Simulation summary

* CaMg5Se6 (C2/m), neutral Ca-on-Mg antisite (site 2 of 3), 36-atom cell: GW (G₀W₀@PBE) calculated widest gap near the Fermi level 3.353 eV, calculated gap between filled and empty levels 3.353 eV
* double perovskite GeLa2MgO6: DD-r2SCANH calculated widest gap near the Fermi level 7.065 eV, calculated gap between filled and empty levels 7.065 eV
* F6In2MnZn (Fm-3m): HSE06 calculated widest gap near the Fermi level 3.759 eV, calculated gap between filled and empty levels 3.759 eV, largest spin moment on one atom 4.483 μB
* MgHg2Zn2Se5 (I-4m2), Cu substituting for Zn, 1 in 10: HSE06 calculated widest gap near the Fermi level 0.690 eV, calculated gap between filled and empty levels 0.341 eV, net spin moment of the cell 1 μB, largest spin moment on one atom 0.425 μB
* Al2GaIn4P7 (Imm2), neutral gallium on the aluminum site (GaAl) (site 1 of 2), simulation box of 28 atoms: r²SCAN calculated widest gap near the Fermi level 1.530 eV, calculated gap between filled and empty levels 1.530 eV
* Ba3O9SnTi2 (P-3m1), neutral native oxygen interstitial (O_i), simulation box of 30 atoms: HSE06 calculated widest gap near the Fermi level 4.017 eV, calculated gap between filled and empty levels 4.017 eV
* Bi3LuO6 (R-3), cadmium at the lutetium position (CdLu) (site 1 of 2), 1 in every 4 substituted: PBEsol calculated widest gap near the Fermi level 2.213 eV, calculated gap between filled and empty levels 0.000 eV
* ordered InP0.625Sb0.375 (Pm), neutral interstitial oxygen atom (O_i), simulation box of 32 atoms: revPBE0+SOC calculated widest gap near the Fermi level 0.797 eV, calculated gap between filled and empty levels 0.797 eV
* wurtzite-kesterite Ag2S4SiZn, bismuth at the sulfur position (BiS) (site 4 of 4), 1 in every 16 substituted: HSE06 calculated widest gap near the Fermi level 1.105 eV, calculated gap between filled and empty levels 1.105 eV, net spin moment of the cell 1 μB, largest spin moment on one atom 0.250 μB; vs experimental value: undoped Ag2S4SiZn (monoclinic, Pc): band gap = 3.28 eV (direct)
* SrZrAs2O8 (C2/m): DD-r2SCANH calculated widest gap near the Fermi level 7.154 eV, calculated gap between filled and empty levels 7.154 eV
* Cl6CsScTl2 (R3), neutral chlorine vacancy (VCl) (site 1 of 2), simulation box of 30 atoms: HISS calculated widest gap near the Fermi level 4.283 eV, calculated gap between filled and empty levels 0.588 eV, net spin moment of the cell 1 μB, largest spin moment on one atom 0.155 μB
* BiSb2ScTe6 (R3m), lead at the bismuth position (PbBi), 1 in every 4 substituted: HSE06+D3(BJ) calculated widest gap near the Fermi level 0.351 eV, calculated gap between filled and empty levels 0.000 eV